Computed values

compound	symmetry	method	remark	formation enthalpy [eV atom⁻¹]	experiment
Ru2Sc3	P63/m	PBE	-	-0.28	-
CuNi2Ti	Fm-3m	PBEsol	-	-0.30	-
ordered Na0.5Li0.5TaO3	R32	PBEsol	-	-2.72	-
Ba2SbI	P4/mmm	PBE	-	-1.36	-
Ni5Pt4Fe2Co	Pmm2	LDA	-	-0.09	-
Ta5Ti3C4	P3m1	PBEsol	doubtful: it includes the strain energy of another functional's geometry	-0.56	-
zinc selenide	P63/mmc	PET-OMat-S (machine-learned potential)	doubtful: it includes the strain energy of another functional's geometry	-0.38	ZnSe (F-43m): formation enthalpy -163 kJ/mol, or -0.8447 eV/atom (298 K)
Zr3In2Ga3	P-6m2	PBE	-	-0.29	-
InNaO	P4/mmm	PBEsol	-	-0.96	-
AuLiO2	C2/c	PBE+D4	-	-0.88	-
ordered NaTa0.5Nb0.5O3	P4/m	PBEsol	-	-2.66	-
PtSn3S6Se2	Cm	PBE+D3(BJ)	-	-0.47	-
L10 FePd	P4/mmm	r2SCAN+rVV10	doubtful: it includes the strain energy of another functional's geometry	-0.12	-
Sn2TeO5	C2/c	SevenNet-0 (machine-learned potential)	-	-1.17	-
ordered NbW0.5Mo0.5Se4	Pmm2	r2SCAN+rVV10	doubtful: it includes the strain energy of another functional's geometry	-0.82	-
Pd3NiGe2Si2	Pm	TPSS	-	-0.44	-